Simulation summary

At the DFT-r2SCAN level, Na₂BaBe₂F₈ (sodium barium beryllium fluoride) (space group R3̄m, no. 166) (same cell size and shape as Na₂SrBe₂F₈) (remark: doubtful) shows a hole mass (harmonic mean over directions) of 3.458 m_e.

At the rev-vdW-DF2 level, Ge₃Se₂Te (space group P3m1, no. 156) (remark: doubtful) shows a hole mass (harmonic mean over directions) of 0.236 m_e.